Simulation summary

gas-phase EI fragmentation RhOCl + e⁻ → [RhO]⁺ + Cl + 2e⁻ | CCSD(T)//ωB97X-D3(BJ) (remark: not checked against measurements; some of this molecule's thresholds have a large triples correction) | thermochemical threshold energy at 0 K: 11.95 eV
C–N pair (neutral atoms, isolated), lowest electronic state found | scalar-relativistic r²SCAN | highest occupied orbital energy (0.6 Å apart): -6.61 eV | highest occupied orbital energy (0.7 Å apart): -7.66 eV | highest occupied orbital energy (0.8 Å apart): -8.56 eV | highest occupied orbital energy (0.9 Å apart): -9.31 eV | highest occupied orbital energy (1 Å apart): -9.82 eV